Si in place of Hf at the 180° domain wall on (010) in polar orthorhombic (Pca21) HfO2, with the tetragonal pattern reversed and the polar layers in register, which is locally Pbca, at -2% biaxial strain across the polar axis, charge 0, defect at (0, 0, 0) of the non-polar parent's cell, one defect per 52 Å² of wall by r²SCAN+rVV10 -> d_min(Si) at the lowest-energy domain-wall site 1.69 Å, Bader atomic charge of Si in the minimum-energy configuration at the domain wall 3.29 e, smallest Si bond length, lower-energy domain 1.69 Å, q_Bader(Si) in the preferred domain 3.29 e